hexagonal Zn₂Mo₃O₈ [P6₃mc], Mn atom occupying a Zn lattice site (6-fold site), site fraction 1/4
functional: DFT (LDA)
total magnetic moment per cell: 5 μB
highest spin moment of any atom: 4.683 μB

Zr2Ta3Si4 [P21/c], (010) surface, 6.8 Å film
functional: DFT-HSE06
calculated energy band gap: 0.00 eV

(001) tetragonal ordered Ga₀.₄Al₀.₆N surface [I4/mmm], 10.3 Å thick film
functional: DFT-r2SCAN
ionization potential: 5.05 eV

V14MoIr [P4/mmm], neutral V vacancy (site 5 of 5), 32-atom cell
functional: HISS
density of electronic states g(E) within roughly 0.4 eV on either side of the Fermi level: 0.889 states/eV per atom

(100) monoclinic Fe₆Ga₂Al surface [C2/m], 5.9 Å thick film
functional: DFT-HSE06
density of electronic states g(E) within roughly 0.2 eV on either side of the Fermi level: 0.251 states/eV per atom
spin polarization ratio near the Fermi energy: -12.27 %
highest spin moment of any atom: 3.287 μB

rhombohedral ordered CdS₀.₈₇₅Se₀.₁₂₅ [R3m]
functional: DFT-r2SCAN
lattice parameter a: 4.178 Å
c-axis lattice parameter: 81.92 Å

(101) tetragonal Ti₃Nb₂Ru₅ surface [P4/mmm], 6.0 Å thick film
functional: DFT-PBEsol
density of electronic states g(E) within roughly 0.2 eV on either side of the Fermi level: 0.992 states/eV per atom

AuAg2S2 [I4/mmm], (101) surface, 7.2 Å film
functional: DFT-r2SCAN
nearest-neighbor distance averaged over all atoms: 2.385 Å
slab thickness between the outermost nuclei: 5.550 Å
minimum interatomic distance: 2.278 Å

trigonal FeCoAl [P3m1], neutral vacant Fe site (14-fold site), 36-site supercell
functional: DFT-r2SCAN
density of electronic states g(E) within roughly 0.4 eV on either side of the Fermi level: 0.641 states/eV per atom
spin polarization ratio near the Fermi energy: -42.20 %
total magnetic moment per cell: 38.25 μB
highest spin moment of any atom: 2.875 μB

monoclinic Mg₂CdO₃ [Cc], neutral vacant O site (site 1 of 3), pure-element reservoirs, 36-atom supercell
functional: DFT-HSE06
remark: doubtful: it includes the strain energy of another functional's geometry
defect formation enthalpy ΔHf: 3.84 eV

tetragonal ordered BaMg₀.₅Zn₁.₅Si₂ [P-4m2]
functional: PET-OMAD-S (machine-learned potential)
heat of formation: -0.31 eV per atom

K2SrCd2O4 [C2/m], (010) surface, 3.7 Å film
functional: DFT-HSE06
ionization potential: 3.95 eV

tetragonal Ba₃LaIn₄ [P4/mmm]
functional: DFT-PBEsol
volume: 34.6 Å^3/atom

monoclinic Ti₄TaMn [C2/m]
functional: PET-OMat-S (machine-learned potential)
heat of formation: -0.10 eV per atom

monoclinic Hg₂Mg₂BeSe₃Te₂ [Cm]
functional: DFT-HSE06
remark: doubtful: it includes the strain energy of another functional's geometry
Hg₂Be₃Se₃Te₂–Hg₂Mg₃Se₃Te₂ mixing energy (Cm endmembers as reference): 26.63 meV per atom

monoclinic SrSeV₂O₈ [C2/m]
functional: DFT-HSE06
median energy of optical transitions: 6.827 eV

monoclinic Ag₂SiSe₃ [Cm]
functional: DFT-r2SCAN
lattice parameter a: 7.405 Å
lattice parameter b: 12.08 Å
c-axis lattice parameter: 3.883 Å
density: 5.400 g cm⁻³
nearest-neighbor distance averaged over all atoms: 2.398 Å
average nearest-neighbor distance around Ag (CN = 4): 2.648 Å

tetragonal Rb₄TlF₅ [I4], neutral vacant F site (6-fold site), 40-site supercell
functional: DFT-PBEsol
calculated largest energy gap near the Fermi level: 3.040 eV
calculated E_gap (HOMO-LUMO): 0.681 eV

monoclinic Sb₃AsTe₃ [C2/m]
functional: DFT (LDA)
density of electronic states g(E) within roughly 0.4 eV on either side of the Fermi level: 0.182 states/eV per atom

MgAu5Cu4 [P4/mmm], (101) surface, 12.4 Å film
functional: DFT-HSE06
density of electronic states g(E) within roughly 0.2 eV on either side of the Fermi level: 0.271 states/eV per atom

cubic Rb₂MnI₆ [Fm-3m], neutral Rb self-interstitial, 36-site supercell
functional: DFT-HSE06
calculated largest energy gap near the Fermi level: 2.242 eV
total magnetic moment per cell: 13 μB
highest spin moment of any atom: 4.200 μB

monoclinic In₃SnBi [C2/m]
functional: DFT-PBEsol
lowest zone-centre optic mode frequency (negative when imaginary): 16.03 cm-1

rhombohedral BaBiO3 [R-3], (11-20) surface, 6.2 Å film
functional: DFT-HSE06
conduction band minimum below the vacuum level: 3.84 eV

tetragonal Ba₄Au₂O [I4/mmm]
functional: MACE-MPA-0 (machine-learned potential)
Voigt–Reuss–Hill shear modulus: 13.65 GPa
Young's modulus (Voigt–Reuss–Hill average): 35.52 GPa
elastic stiffness constant C11: 53.14 GPa
elastic stiffness constant C12: 17.23 GPa
elastic stiffness constant C13: 19.58 GPa
elastic stiffness constant C33: 48.59 GPa

monoclinic AgInSe₂O₈ [C2/m], F atom occupying an O lattice site (site 2 of 3), site fraction 1/32
functional: r2SCAN+D3(BJ)
calculated largest energy gap near the Fermi level: 1.499 eV
calculated E_gap (HOMO-LUMO): 0.425 eV

rhombohedral InSbO₃ [R-3], isolated sheet, 1 monolayer
functional: rev-vdW-DF2
conduction band minimum below the vacuum level: 2.51 eV

VO2 [Cmcm]
functional: WC
density of electronic states g(E) within roughly 0.4 eV on either side of the Fermi level: 0.454 states/eV per atom
spin polarization ratio near the Fermi energy: 97.63 %
highest spin moment of any atom: 1.659 μB

monoclinic Mn₂Sn₃O₈ [C2/m]
functional: HSE12s
highest spin moment of any atom: 4.405 μB

orthorhombic SrV₃O₇ [Pmmn]
functional: r2SCANh
calculated largest energy gap near the Fermi level: 2.790 eV
calculated E_gap (HOMO-LUMO): 2.790 eV
highest spin moment of any atom: 1.028 μB

rhombohedral CdSe [R3m], neutral Li interstitial defect, 24-site supercell
functional: r2SCAN+rVV10
calculated largest energy gap near the Fermi level: 0.967 eV
calculated E_gap (HOMO-LUMO): 0.000 eV
measured: undoped CdSe (phase not stated): band gap 1.82 eV (77 K)

monoclinic Zn₄Ge₄SiAs₇ [C2], two widely spaced dopants
functional: DFT-HSE06
remark: doubtful: it includes the strain energy of another functional's geometry
defect pairing energy (negative when pairing is favourable): -0.058 eV

(100) tetragonal Cu₅GaAl₂ surface [I4/mmm], 4.2 Å thick film
functional: DFT-r2SCAN
surface energy: 1.20 J m⁻²